Simulation summary

At the HISS level, tetragonal LaYV2O8 (space group I-4, tetragonal) (under biaxial strain of -1% in the (100) plane) shows a computed smallest direct gap of 5.218 eV.
At the DD-RSH-CAM level, tetragonal BaAgSeF (space group P4/nmm, tetragonal) shows a computed smallest direct gap of 2.820 eV.